Simulation summary

Mg2Cu (Fddd) by BEEF-vdW → formation energy -0.11 eV/atom [measured: formation enthalpy -6.95 kcal/mol (298 K)]
CoCO₃ (#167) by GGA-PBEsol → formation energy -1.13 eV/atom [measured: formation enthalpy -723 kJ/mol]
CsDyZnTe₃ (#63) by HSE → formation energy -1.30 eV/atom
Pr₃Ga₃Ge₂O₁₀S₃ (#190) by GGA-PBE → formation energy -2.10 eV/atom
trirutile MgTa₂O₆ by BLYP → formation energy -3.04 eV/atom
rock-salt ZrN (#225), single point on the r2SCAN geometry by RPA (remark: from hcp Zr) → formation energy -1.85 eV/atom [measured: formation enthalpy -87 kcal/mol (298 K)]
CsSnI₃ (#62) by B3LYP (remark: it relaxed far from the starting structure) → formation energy -1.06 eV/atom
Pb₂V₂O₅(SeO₃)₂ (#2) by vdW-DF3-opt2 → formation energy -1.71 eV/atom
FeB-type ZrSi by B3LYP → formation energy -0.81 eV/atom [measured: formation enthalpy -35 kcal/mol (B27 orthorhombic)]
scheelite SrWO4 (I41/a) by HSEsol → formation energy -2.73 eV/atom [measured: formation enthalpy -1639.7 kJ/mol, or -2.8324 eV/atom (tetragonal, 298 K)]
Ca2N (R-3m) by MS2 → formation energy -0.77 eV/atom
PdCrO₂ (#166) by B3LYP → formation energy -1.77 eV/atom
KCu4AsS4 (P21) by rev-vdW-DF2 → formation energy -0.42 eV/atom
wurtzite ZnS (P63mc) by r2SCAN+D3 → formation energy -0.97 eV/atom [measured: ZnS (phase not stated): formation enthalpy -205.6 kJ/mol (298 K)]
Bi₂CdS₄ (#12) by r2SCAN-L → formation energy -0.55 eV/atom
CaMg2 (P63/mmc) by vdW-DF2 → formation energy -0.14 eV/atom [measured: formation enthalpy -39.4 kJ/mol, or -0.136 eV/atom (Laves phase, 298 K, acid solution calorimetry)]